Computed values

CuRhLa2B2N2 in P-4m2
functional: HSE12
calculated band gap: 0.0 eV

BaLa2Fe in R-3m
functional: DFT-r2SCAN
lowest optical phonon at the zone centre (negative if imaginary): -78.66 cm⁻¹

Ge3SeTe2 in Pmmn, +2.4% [100] uniaxial strain
functional: DFT-HSE06
calculated smallest direct gap: 0.761 eV

SnSc4Se3 in Cmmm
functional: DFT-PBEsol
elastic Debye temperature: 350.7 K

Ta2WS4Se2 in P-6m2
functional: r²SCAN+D3(BJ)
lattice constant a: 3.315 Å
lattice constant c: 19.21 Å
density: 7.558 g/cm³
mean distance to the nearest neighbour: 2.487 Å

HfAg3F7 in Cm
functional: DFT-r2SCAN
mean electron mass: 0.68 m_e

SrRh2S6 in P-31m
functional: DFT-PBEsol
energy of formation: -0.6 eV/atom

InNbO4 in P2/c
functional: evGW@r²SCAN
onset of strong absorption (10 per μm): 5.796 eV
reflectance at 589 nm: 12.54 %
refractive index at 589 nm: 2.096
extinction coefficient at 589 nm: 0.000
refractive index at 193 nm: 3.200
extinction coefficient at 193 nm: 0.799

MgCd2HgS4 in P3m1, on the lattice of MgCd2HgSe4
functional: PET-OMat-S (machine-learned potential)
elastic constant C44: 16.30 GPa
Poisson's ratio (Hill average): 0.222
longitudinal speed of sound in a polycrystal: 3.500 km/s
transverse speed of sound in a polycrystal: 2.093 km/s
elastic Debye temperature: 223.5 K

Ga4TiO8 in C2/m
functional: GFN1-xTB (tight binding)
remark: doubtful: it relaxed to a cell whose proportions differ from the given one's by over 8%
volume: 12 Å³/atom

GaRh2Mn in Fm-3m
functional: DFT-r2SCAN
bulk modulus: 194 GPa

ZnGaAlSe4 in I-4, on the lattice of ZnGaAlS4
functional: HSE06@PBE
calculated smallest direct gap: 3.073 eV

ordered Pb2CdSe2.5Te0.5 in P-3m1
functional: DFT-PBEsol
remark: doubtful: the gap is so narrow that the bands may be inverted
mean electron mass: 0.14 m_e

Pt2HfSe4Te2 in Cm, (001) in-plane biaxial strain of +2%
functional: r²SCAN+D3(BJ)
lattice constant a: 19.47 Å
lattice constant b: 3.881 Å
lattice constant c: 5.888 Å
density: 8.508 g/cm³
mean distance to the nearest neighbour: 2.595 Å
shortest distance from Te to its first shell of neighbours: 2.639 Å

Pt2CuZn in Cmmm
functional: PET-OMAD-S (machine-learned potential)
bulk modulus: 193 GPa

CuC2N3 in Cmcm, -2% [001] uniaxial strain
functional: rev-vdW-DF2
remark: doubtful
hole mass (harmonic mean over directions): 1.026 m_e

MgCr4Mo in F-43m
functional: DFT-r2SCAN
density of states within about 0.2 eV of the Fermi level: 0.418 states/eV per atom
shear modulus (Hill average): 94.85 GPa
Young's modulus (Hill average): 247.7 GPa
elastic constant C11: 320.0 GPa
elastic constant C12: 159.2 GPa
elastic constant C44: 105.9 GPa

SnSi4Ge4C in Cm, +0.75% biaxial strain in the (100) plane
functional: r²SCAN+SOC
energy relative to the unstrained cell: 1.319 meV/atom
mean in-plane stress, positive in tension: 1.404 GPa

Pb3SnRb4Br12 in I4/m, fixed Cs4SnPb3Br12 cell
functional: DFT-HSE06
calculated smallest direct gap: 2.311 eV

Mg2HgS2Te in P3m1, +1% [0001] uniaxial strain, lateral dimensions fixed
functional: DFT (LDA)
calculated band gap: 0.0 eV

ordered PbS0.25Se0.5Te0.25 in F222
functional: MN12-SX
onset of strong absorption (10 per μm): 2.054 eV
reflectance at 589 nm: 47.03 %
refractive index at 589 nm: 5.305
refractive index at 193 nm: 0.700
extinction coefficient at 193 nm: 1.633

NiCu5Cr2 in I4/mmm, fixed Cr2Co5Ni cell
functional: DFT-r2SCAN
mean distance to the nearest neighbour: 2.468 Å
mean distance from the Cu site to its 12 nearest neighbours: 2.527 Å

Sn2Pd2Nd in I4/mmm, -1% [100] uniaxial strain
functional: PBEsol+SOC
net moment: 0.7 μB/atom

TaWV2GeSi in Pm
functional: DFT-PBEsol
energy of formation: -0.4 eV/atom